How well do first-principles methods describe MgCrSi2O6 (C2/c)?

### Bulk modulus
| source | value | notes |
|---|---|---|
| expt. | 133 GPa | clinopyroxene HP-C2/c, high-pressure phase |
| r2SCAN+U | 110 GPa | calculated |